DFT results

compound; space group; system; theory; result
VFeCl6; -; sheet; optB86b-vdW; largest spin moment on one atom 3.666 μB
zinc-blende AlAs; -; -3% (001) biaxial strain; CHGNet 0.3.0+D3(BJ) (machine-learned potential); "energy relative to the unstrained cell 0.152 meV/atom; mean in-plane stress, positive in tension -0.430 GPa"
GaB5N5As; P3m1; -; GFN1-xTB (tight binding); density of states within about 0.4 eV of the Fermi level 0.347 states/eV per atom
cubic Laves phase Cr2Nb; -; +3% (001) biaxial strain; WC; density of states within about 0.2 eV of the Fermi level 1.050 states/eV per atom
ZrCo6SiGe5; P6mm, #183; -; PET-OMat-S (machine-learned potential); "shear modulus (Hill average) 97.64 GPa; Young's modulus (Hill average) 246.6 GPa; elastic constant C11 294.9 GPa; elastic constant C12 94.08 GPa; elastic constant C13 93.90 GPa; elastic constant C33 426.0 GPa"
TiMoN2; P-6; +0.8% biaxial strain in the (0001) plane; DFT (PBEsol); volume 10.4 Å³ per atom
SrBaOSe; P4/mmm, #123; -; DFT (PBE); bulk modulus 48 GPa
TaNb4N5; Cm; -1.5% biaxial strain in the (001) plane; DFT (r2SCAN); "longest distance from Nb to its first shell of neighbours 2.259 Å; strain normal to the (001) plane 0.952 %"